First-principles data

Within DFT-r2SCAN, a 2D sheet of PtZr₃SeS₇ (remark: doubtful: the cell and its end members may not have kept one structure) is found to have a mixing energy relative to isostructural Pt₄SeS₇ and Zr₄SeS₇ sheets of 79.86 meV per atom.

the (112̄0) hexagonal Ag₂O surface (P3̄m1) (6.2 Å thick) was studied in DFT-r2SCAN, where its average nearest-neighbor distance equals 2.234 Å, its extent of the slab's atomic coordinates along the surface normal equals 4.683 Å and its minimum interatomic distance equals 2.220 Å.

A sheet of 1T-TiTe2 (P-3m1) (2 layers) was studied in DFT-r2SCAN, where its electronic density of states near the Fermi level (within about 0.2 eV) equals 0.395 states/eV per atom.

Co3Ag (Pmmn) was studied in DFT-PBE, where its calculated Eg equals 0.0 eV.